Calculated properties

At the r2SCAN+rVV10 level, a surface Mo atom (bonded to 10 Mo, and to 3 C of the adsorbate; 0.1 Å above the adsorbate-free surface's top heavy atom) beside reacted PhSH (split into C6H5S (on Mo) and H (on Mo)) on adsorbate-free Mo (110) facet (at a coverage of 0.89/nm²) (remark: other products may be lower) shows a smallest bonded Mo–Mo distance of 2.71 Å, a largest bond length d(Mo–Mo) of 3.17 Å, a d_min(Mo_surf–C_ads) of 2.21 Å and a maximum Mo–C bond distance to the adsorbate of 2.60 Å.